First-principles data

- AlRh<sub>2</sub>Ti in Fm-3m: GGA-PBEsol D<sub>calc</sub> 8.42 g cm⁻³, electronic density of states at the Fermi level N(E<sub>F</sub>) 0.79 per eV per atom